First-principles data

| formula | space group | case | functional | result |
|---|---|---|---|---|
| MnFe$_3$ | P4/mmm | - | PW91 | density of states N(E) averaged over approximately E$_F$ ± 0.2 eV 0.927 states/eV per atom; average Fermi velocity 2.619 10⁵ m/s; spin polarization near the Fermi level 42.27 %; maximum spin magnetic moment on a single atom 2.366 μB |
| GeSSe | - | two-dimensional structure | GGA-PBE | IP 5.77 eV |
| CuSn3O4 | P4mm | at 1 GPa | rev-vdW-DF2 | atomic volume 16.2 Å³ per atom |
| InPS$_3$ | C2/m | using the AgPS$_3$ cell parameters | rev-vdW-DF2 | computed electronic band gap 1.25 eV |